{"compound": "triclinic ordered GeSe0.25S0.75", "space_group": "P-1", "system": "Sb replacing S, an ordered alloy, on the 2i site with 3 Ge neighbours at a mean 2.44 Å, in the growth that favours it most, with chemical potentials relative to the elements of 0 eV for Sb and -0.6 eV for S", "method": "r2SCAN+rVV10 with HSE06 band edges", "remark": "not checked against measurements", "formation energy in the +1 charge state with the Fermi level at the valence band maximum [eV]": 1.19, "formation energy in the 0 charge state with the Fermi level at the valence band maximum [eV]": 1.51, "formation energy in the -1 charge state with the Fermi level at the valence band maximum [eV]": 1.77, "ΔHf (EF = E_VBM + Eg/2) [eV]": 0.97}
{"compound": "amorphous Si2N2O with 1.7 NH2, 3.4 OH and 3.4 NH per nm²", "system": "etch step (*NH)2(*O)Si(OH) + HF(g) + NH3(g) → (*NH)(*O)SiF(OH) + *NH2 + NH3(g) (HF breaking the Si-N back bond, with NH3 as the proton's relay), at the Si that starts bonded to O at 1.62, O at 1.66, N at 1.70 and N at 1.73 Å, whose 1.73 Å bond breaks, 1.18 nm² cell", "method": "r2SCAN+rVV10", "remark": "its edge-sharing tetrahedra may be unusually reactive; one patch of a glass that a learned potential made; one site of one small amorphous model; the surface is metastable, as it has a lower form", "zero-point vibrational energy (ZPVE) correction to the reaction energy, with reactants and products at infinite separation [eV]": 0.13}
{"compound": "reaction Ru(acac)2(CO)2* → Ru(CH3C(O)CHC(CH2)O)(acac)(CO)2* + H* on Ru(10-15)", "system": "acac: acetylacetonate", "method": "RPBE//rev-vdW-DF2", "remark": "the barrier may be far too high, as the path may not begin at the reactant's lowest pose", "forward activation barrier from the adsorbed reactant [eV]": 1.11}
{"compound": "zinc-blende GaAs", "space_group": "F-43m", "system": "pair made of a missing Ga atom and O replacing As, charge 0, C3v symmetry, local vibrational mode: the only one, 2-fold degenerate", "method": "r2SCAN", "remark": "a nearby empty level may soften the modes too much; another spin is lower in r2SCAN", "mode frequency (harmonic) [cm^-1]": 413, "harmonic mode frequency ω (64-site supercell, Brillouin zone sampled at one point) [cm^-1]": 414, "harmonic LVM frequency with the defect's ¹⁶O replaced by ¹⁸O [cm^-1]": 391}
{"compound": "β-Si3N4(0001) surface bearing 6.0 NH2 and 6.0 NH per nm², with 5.3 HF per nm² adsorbed", "system": "reaction HF(g) → HF(surface, split or whole), 1.50 nm² cell", "method": "rev-vdW-DF2//r2SCAN+rVV10", "remark": "not checked against measurements", "mean energy of reaction for building up this coverage from zero [eV]": -1.21, "ΔEr averaged over the coverage interval starting at 4.0 nm⁻² and ending at this coverage [eV]": -1.35}
{"compound": "bare Mo(110) surface", "system": "band of the antisymmetric C-H stretch of CH3 bonded to Mo and Si (2 modes per cell) at the reacting site after the step SiHMe3 → SiMe3* + H*, 1.1 nm² cell", "method": "r2SCAN+rVV10", "remark": "such values missed their lab check in r2SCAN+rVV10; the product may have lower forms", "intensity-weighted mean harmonic frequency [cm^-1]": 3097, "anharmonic frequency (Morse estimate) [cm^-1]": 2967, "harmonic vibrational frequency upon H-to-D isotopic substitution [cm^-1]": 2295}
{"compound": "tetragonal ordered In0.5Al0.5P", "space_group": "P-4m2", "system": "Hf replacing In", "method": "DD-RSH-CAM", "remark": "this method missed its lab check on levels", "zero-phonon line for hole capture in charge state 0 [eV]": 1.84, "reorganisation energy λ for hole capture by a centre of charge 0 [eV]": 0.13, "Eem (radiative h⁺ capture, initial charge 0) [eV]": 1.71, "FWHM at room temperature of the luminescence from hole capture by a centre of charge 0 [eV]": 0.19}
{"compound": "β-Ga2O3", "system": "Cd replacing Ga, octahedral Ga site, charge -1, no free-carrier scattering, 1e20 defects/cm³, averaged over directions", "method": "PBEsol (partly with r2SCAN force constants) + T-matrix and Boltzmann transport", "remark": "the same calculation in r2SCAN missed its lab check on dopants that give free carriers; the defect's scattering is probably a little low; probably a little high, from the phonon mesh", "lattice thermal conductivity reduction at room temperature [%]": 18, "added lattice thermal resistivity Δ(1/κL) at room temperature [m K/kW]": 13}
{"compound": "reaction C6H6* → cyclo[CCHCHCHCHCH]* + H* on Si-terminated Mo5Si3(110)", "method": "r2SCAN+rVV10//rev-vdW-DF2", "remark": "not checked against measurements", "surface reaction energy ΔE, each adsorbate in its own cell [eV]": -0.28}
{"compound": "alpha-Al2O3", "system": "pair made of F replacing O and C replacing O, charge +1, spin 1, about C1 symmetry, nucleus: O with 4 Al at 1.84 to 2.01 Å, 2.73 Å from the atom with the most spin", "method": "HSE06", "remark": "the ground state is unsure", "integrated p spin density inside the atomic PAW sphere [electrons]": 0.032}
{"compound": "amorphous oxide of Ga and Zn in the atomic ratio 1:2", "system": "O atom (neighbours Ga at 1.87 Å (which has 4 O), Zn at 2.01 Å (4 O), Zn at 2.06 Å (4 O), Zn at 2.12 Å (5 O)), defect-free, quenched sample 4, 1 eV broadening, energy scale calibrated to ZnO's measured peak", "method": "LAK with a full core hole on r2SCAN geometries", "remark": "such values missed their lab check; a learned potential made the glass", "oxygen K-edge XAS onset (0.25 Mb cross-section threshold) [eV]": 532.11, "center of gravity of the O K-edge absorption from 528 to 548 eV [eV]": 538.58, "E_peak (O K-edge XAS, peak 1 of 3) [eV]": 534.1, "O K-edge absorption peak energy (2nd of 3 peaks) [eV]": 539.6, "E_peak (O K-edge absorption, peak 3 of 3) [eV]": 542.0}
{"compound": "bare monoclinic HfO2(-111)", "system": "N atom (in C2H6N; bonded to 2 C, and to Hf of the surface; N-C 1.47 Å, N-surface Hf 2.14 Å) of the adsorbed product of the step Hf(NMe2)3* → Hf(NMe2)2* + NMe2* (earlier: Hf(NMe2)4 dissociates at its bond to NMe2), coverage 0.76 per nm²", "method": "r2SCAN ΔSCF on r2SCAN+rVV10 geometries", "remark": "not checked against measurements; the product may have lower forms", "shift of the nitrogen 1s binding energy from that of nitrogen bonded to 2 C and one Hf in tetrakis(dimethylamino)hafnium vapour [eV]": 0.03, "nitrogen 1s chemical shift (initial-state part, relative to nitrogen bonded to 2 C and Hf in TDMAH vapour) [eV]": 1.37, "part of the N 1s core-level shift arising from screening of the core hole, referenced to N bonded to 2 C and Hf in tetrakis(dimethylamino)hafnium vapor [eV]": -1.34}
{"compound": "diffusion of the Mo vacancy along the coincidence interface of tetragonal MoSi2(110) with N-terminated TiN(111)", "system": "matched at 4:9 surface cells, rotated by 0.1°, TiN strained by 0.9% and 0.6%", "method": "PBEsol", "remark": "the same calculation in r2SCAN missed its lab check; an idealized interface; not relaxed in its magnetic state", "migration barrier along [-111] [eV]": 1.97, "Em (in-plane, ⊥ [-111]) [eV]": 1.97, "migration barrier along the easiest direction, referenced to bulk [eV]": -3.66, "migration barrier in the easiest direction minus the bulk's, plus the segregation energy [eV]": -6.14}
{"compound": "product complex (PC) for the ligand exchange WH(CH3)5(g) + SiH4(g) → WH2(CH3)4(g) + SiH3CH3(g)", "system": "singlet", "method": "ωB97X-D3(BJ)", "interatomic distance R(W-C) for the bond cleaved during the reaction [Å]": 3.88, "Mayer bond order for the tungsten–carbon bond that undergoes cleavage in the reaction": 0.00, "interatomic distance R(Si-H) for the bond cleaved during the reaction [Å]": 1.79, "Mayer bond order for the silicon–hydrogen bond that undergoes cleavage in the reaction": 0.28, "W–H distance (bond formed in the reaction) [Å]": 1.74, "Mayer bond order of the new W–H bond made by the reaction": 0.62}
{"compound": "an extra Ir atom in amorphous Sc2O3", "system": "charge +1, mean over cells", "method": "r2SCAN", "remark": "a learned potential made the glass", "Bader charge of Ir in the initial state of the migration [e]": 0.41, "net spin moment at the start of migration [μB]": 0.0, "first-neighbor distance of Ir at the starting point of the migration path [Å]": 2.00, "strain energy of the glass in the initial state of migration [eV]": 2.23}
{"compound": "first saddle point on the aqueous acid-hydrolysis path with H3O⁺ for Si-O bond cleavage in the SiO2 model cluster SiF3-OSiH3", "system": "4 further explicit waters, etchant at 1 mol/L, associative path; at this point: Si-O forms", "method": "ωB97M-V/SMD//B3LYP-D4", "Wiberg bond index of the Si–O bond to the leaving group": 0.75, "charge of the central Si in Knizia's intrinsic atomic orbital scheme [e]": 2.07, "IAO charge q(O) of the leaving atom [e]": -1.02, "forming-bond Si–O Wiberg index": 0.24}
{"compound": "MgO", "space_group": "Fm-3m", "system": "Li on Mg's site next to Li on Mg's site, charge 0, spin 1, about D2h symmetry, nucleus: O with 4 Mg at 2.09 to 2.12 Å and 2 Li at 2.38 to 2.39 Å, with the most spin, mean of 2 alike", "method": "r2SCAN on HSE06 geometries", "remark": "HSE06, which gave the structure, may spread the hole too far; in a test radical the isotropic part was over 25% off the all-electron value", "isotropic hyperfine interaction with the oxygen-17 nucleus [MHz]": -33.2, "A_dip(¹⁷O) (A∥ = A_iso + 2A_dip) [MHz]": -44.2}
{"compound": "β-Ga2O3 (C2/m) with Pb on 4.17% of the Ga sites (1.6×10²¹ cm⁻³)", "system": "periodic array of neutral dopants, site beside 6 O, at the undoped r2SCAN lattice, site symmetry m, no spin-orbit coupling", "method": "HSE06 on r2SCAN geometries", "remark": "not checked against measurements; another form is close in energy, and other methods may prefer it", "computed mean in-gap impurity-band position ⟨EIB⟩ − E_VBM (majority spin) [eV]": 2.70, "computed minimum energy E_min of the impurity-derived majority-spin gap states (vs. VBM) [eV]": 2.39, "computed energy from the top of the valence band to the top of the majority-spin impurity band within the bandgap [eV]": 2.78, "degree of filling of the spin-majority impurity band in the forbidden gap [%]": 100, "in-gap IB weight on Pb (majority spin, ↑) [%]": 41, "total projected weight on Pb's neighbors of the in-gap impurity states in the majority spin channel [%]": 48}
{"compound": "F-terminated Si(100)-(2×1) (one F per dimer atom)", "system": "one impact of a neutral 25 eV Kr atom, incident along the normal, aimed at a point 0.1 Å from the highest Si atom, on a line that passes 0.59 Å from F 1.5 Å above the top and 0.10 Å from Si at the top, slab at 0 K, depths below the host's highest atom, negative above it", "method": "r2SCAN molecular dynamics", "remark": "one trajectory, not a mean", "kinetic energy of the projectile at t = 1.3 fs [eV]": 25.01, "kinetic energy of the projectile at t = 9.8 fs [eV]": 24.87, "kinetic energy of the projectile at t = 18.5 fs [eV]": 23.35, "kinetic energy of the projectile at t = 27.9 fs [eV]": 16.30, "kinetic energy of the projectile at t = 40.4 fs [eV]": 10.24, "kinetic energy of the projectile at t = 54.2 fs [eV]": 8.36}
{"compound": "monoclinic ZrO2", "space_group": "P21/c", "system": "Pd replacing Zr, net spin 1 μB at charge -1 and 0 μB at charge -2, in a metastable form at charge -1", "method": "DD-r2SCAN", "remark": "the host also self-traps holes; such values missed their lab check", "vertical emission energy for radiative hole capture at charge state -2 [eV]": 1.32, "E_opt (vertical), hole photoionization to the valence band from charge -1 [eV]": 3.78}
{"compound": "diamond (C)", "system": "pair made of a substitutional Sn dopant and a substitutional Mg dopant, charge +1, spin 1/2, about Cs symmetry, nucleus: C with 3 C at 1.50 to 1.52 Å and 1 Sn at 1.99 Å, with the most spin, mean of 2 alike", "method": "HSE06", "smallest-magnitude principal value of the ¹³C hyperfine tensor [MHz]": 12.0, "A(¹³C) principal value (second largest in magnitude) [MHz]": 12.2, "largest-magnitude principal value of the ¹³C hyperfine tensor [MHz]": 77.0, "core-polarization contribution to the ¹³C isotropic hyperfine coupling constant [MHz]": -25.6}
{"compound": "CH3OH* → CH3O* + H* step on an Ir(111) slab with 2.5 Me-amd per nm² already adsorbed", "system": "1.61 nm² cell, Me-amd: N,N'-dimethylacetamidinate", "method": "optB88-vdW//rev-vdW-DF2", "remark": "the same calculation in rev-vdW-DF2 missed its lab check on clean surfaces' barriers; it binds differently on the clean surface; the clean surface's cell may differ in width", "change in transition-state energy from the clean surface, with both energies relative to the gas [eV]": -0.07}
{"compound": "reaction AlH(CH3)2* → AlH(CH3)* + CH3* on Al/Rh-terminated RhAl(110) precovered with 3.0 PF3 per nm²", "system": "1.01 nm² cell", "method": "optB88-vdW//rev-vdW-DF2", "remark": "the same calculation in rev-vdW-DF2 missed its lab check on clean surfaces' barriers; the layer rearranges into a higher form than its reference, and a lower one may exist", "forward activation barrier from the adsorbed reactant [eV]": 0.32, "transition-state energy relative to the gas-phase reactant [eV]": -1.85}
{"compound": "cubic In2O3", "system": "Cd replacing In, charge +1, spin 1, on the In site with 6 O at a mean 2.19 Å, about C2 symmetry", "method": "HSE06", "remark": "a lower, rearranged state exists", "N↑ − N↓ summed over all Cd atoms [electrons]": 0.07, "N↑ − N↓ summed over all In atoms [electrons]": -0.06, "N↑ − N↓ summed over all O atoms [electrons]": 1.99}
{"compound": "gaseous Pt(SiHCl2)(acac)", "system": "acac: acetylacetonate", "method": "ωB97X-D3(BJ)", "electric dipole moment [D]": 2.97}
{"compound": "quartz (SiO2)", "space_group": "P3221", "system": "pair made of a missing O atom and Mg replacing Si, net spin 1 μB at charge +1 and 0 μB at charge 0", "method": "HISS", "remark": "such values missed their lab check", "lattice relaxation energy in charge state +1, starting from the relaxed structure of charge state 0 [eV]": 1.36, "mean number of phonons emitted (Huang–Rhys factor) on relaxing in charge state +1 from the charge 0 geometry": 30, "effective mode energy in charge state +1, one-dimensional +1/0 configuration coordinate [meV]": 37, "lattice relaxation energy in charge state 0, starting from the relaxed structure of charge state +1 [eV]": 1.67, "mean number of phonons emitted (Huang–Rhys factor) on relaxing in charge state 0 from the charge +1 geometry": 33, "effective mode energy in charge state 0, one-dimensional +1/0 configuration coordinate [meV]": 45}
{"compound": "AlN(10-10) slab with each top Al terminated by a single OH and each top N by a single H", "system": "surface O atom (bonded to H and Al, and to In of the adsorbate; donating an H bond to O; level with the adsorbate-free surface's top heavy atom) beside the adsorbed product of the step O-H* + InMe3 → O-InMe2* + CH4, coverage 1.08 per nm²", "method": "PBEsol ΔSCF on r2SCAN+rVV10 geometries", "remark": "its lab check passed, but had no case like this; the surface is metastable, as it has a lower form; the product may have lower forms", "binding energy Eb of the oxygen 1s level with respect to the vacuum level of the surface without adsorbates (calibrated to one measured line) [eV]": 536.89}
{"compound": "amorphous Al2O3 on amorphous InGaZn4O7", "system": "O atom (bonded to 3 Al at 1.92 to 2.09 Å and 1 In at 2.04 Å; bonded to the added In; 1.9 Å into the amorphous Al2O3 from the interface) at In on Al's site (charge 0; 2.1 Å into the amorphous Al2O3 from the interface) in a stack", "method": "HSE06 ΔSCF", "remark": "atoms' shifts narrowly missed their lab check; one small model of the interface", "O 1s core-level shift relative to the same atom in the defect-free structure [eV]": -0.11}
{"compound": "amorphous SiBCN with 8% H (modelled as Si28B24N54C8H10)", "system": "reaction Si-N + CH3OH → Si-OCH3 + H-N of one molecule with one Si-N bond, at one 1.75 Å bond picked as typical, with the attacked Si bonded to 4 N, and the leaving N to 3 Si at angles of 99° and 125° to the bond", "method": "rev-vdW-DF2 on r2SCAN+rVV10 geometries", "remark": "barely checked against measurements; the glass is a bond-switching model; other bonds change too; this glass's gap and easiest reactions may be those of defects; probably about 0.2 eV too low, to judge by coupled cluster on molecules; the attacked bond doesn't fully break", "transition state energy ETS (referenced to the free gas and pristine glass) [eV]": 2.93, "Ea (from the molecule's lowest state next to the bond) [eV]": 3.87}
{"compound": "gas-phase oxidative-addition pathway from RhH(PF3)3 + SiH4 to RhH2(SiH3)(PF3)3", "method": "ωB97M-V//ωB97X-D3(BJ)", "remark": "this method missed its lab check on activation energies; a far lower saddle may exist", "TS enthalpy at 298 K relative to separated reactants (singlet pathway, step 2 of 2) [kJ mol⁻¹]": -42.4}
{"compound": "the sublimation 1/2 Al2(C5H10N)2(Me)4(s) → AlC7H16N(g) (C5H10N has SMILES [NH-]C1CCCC1)", "system": "molecular crystal, space group P41212, 4 formula units per primitive cell", "method": "rev-vdW-DF2", "remark": "this method missed its lab check on differences between like compounds; probably too high, as the crystal has no thermal expansion or disorder", "molar entropy of sublimation at T = 298 K and p = 1 bar [J/(mol K)]": 246}
{"compound": "aqueous Si-Si bond oxidation by H2O2 with added HF in the SiH(SiH3)F-SiH3 cluster used to model silicon", "system": "3 further explicit waters, etchant at 1 mol/L, its parts already together, multistep oxidation", "method": "ωB97M-V/SMD//B3LYP-D4", "remark": "this method missed its lab check; a structure keeps a stray imaginary mode", "free energy of the pre-reaction complex with respect to the isolated reactants at 25 °C [kJ mol⁻¹]": 19.3}